Within r2SCAN+U, Nb3MoO8 (#8) is found to have a density of 5.01 g/cm^3 and a ΔE vs. competing phases of 109 meV/atom.

RbBa2Zr2N4F (#139) was studied in r2SCAN with the gap of HSE06, with independent particles, where its film extinction coefficient at 193 nm equals 1.01 and its 193 nm refractive index (RI) of the film equals 2.22.

Within r2SCAN meta-GGA, Pb4Hf3TiO12 (Pc) is found to have an E_f of -2.70 eV/atom.

Within r2SCAN+rVV10, MgZn2P2 (#164) is found to have a G of 45 GPa and a modulus of elasticity of 115 GPa.

Within r2SCAN meta-GGA, a Zr6Ti2Re(40-3) slab (#12) is found to have an E_vac − EF of 3.95 eV.

Within HSEsol, Na2PdH6 (Fm-3m) is found to have an average volume per atom of 10.6 Å³/atom.

Within r2SCAN+U, AlWO3 (#161) is found to have an average volume per atom of 10.3 Å³/atom.

TiNbB4 (#71) was studied in r2SCAN meta-GGA, where its density equals 5.73 g/cm^3, its ΔE vs. competing phases equals -3 meV/atom, its cohesion energy equals 6.91 eV/atom and its DOS at EF equals 0.24 per eV per atom.

HfTe2O8 (#4) was studied in HSE06 hybrid DFT, where its calculated Eg equals 3.05 eV.

Experimentally, BaO (Fm-3m) has a shear modulus of 36.7 GPa. BaO (F-43m) was studied in r2SCAN meta-GGA, where its G equals 8.9 GPa and its modulus of elasticity equals 25.3 GPa.

Within HSE06 hybrid DFT, NdTa7O19 (P1) is found to have a density of 7.85 g/cm^3 and a ΔE vs. competing phases of 21 meV/atom.

tetragonal BiOI (P4/nmm) (wavelength: 430, thickness: 400, diameter: 20, bias: 0.8, gap: HSE06, bands: semilocal) was studied in HSE06, with r2SCAN's spin-orbit correction, where its calculated photodiode band gap equals 1.89 eV.